Calculations on Ca₃LaSn₂ (Pmc2₁) with r2SCAN yield a number of electrons in occupied 5p states per Sn atom of 4.0 and a DOS-weighted average of E − EF over occupied Sn 5p states of -1.69 eV. With r2SCAN+rVV10, we obtain for SrAu₂BiSb (P2₁/m) a number of electrons in occupied 5d states per Au atom of 9.7, a DOS-weighted average of E − EF over occupied Au 5d states of -4.96 eV, a number of electrons in occupied 6s states per Bi atom of 1.9, a DOS-weighted average of E − EF over occupied Bi 6s states of -11.07 eV, a number of electrons in occupied 6p states per Bi atom of 3.6 and a DOS-weighted average of E − EF over occupied Bi 6p states of -3.21 eV.